Formula  Symmetry  System  Theory  Remark  Result
the gas-phase dissociative ionization e⁻ + HfCl4(py) → HfCl4⁺ + pyridine + 2 e⁻  -  py: pyridine  r²SCAN-D4//ωB97X-D3(BJ)  not checked against measurements  thermochemical onset at 0 K 12.17 eV
cubic ScAl₃  Pm3̄m  L12-ordered, fully relaxed [100] tensile test  r2SCAN  past the first instability in r2SCAN  volume change at 30% tensile strain 21.5 %; volume change at 32.5% tensile strain 23.3 %; volume change at 35% tensile strain 24.9 %
aqueous cleavage of the Si-H bond of Si(SiH3)(CH3)(OH)-H (a cluster model of silicon with carbon) by F⁻  -  3 additional explicit water molecules, 1 M etchant, associative mechanism  PBE0-D3(BJ)/SMD//B3LYP-D4  this method missed its lab check; the change with temperature is unreliable  log10 of the per-bond transition state theory rate in s⁻¹ at 80 °C in 1 M etchant -0.7
zinc-blende Ge₀.₅Si₀.₅  -  substitutional fluorine on the germanium site (FGe)  r2SCAN  -  Bader charge on F for defect charge state q = +1 -0.93 e; Bader charge on F for defect charge state q = 0 -0.94 e; Bader charge on F for defect charge state q = -1 -0.93 e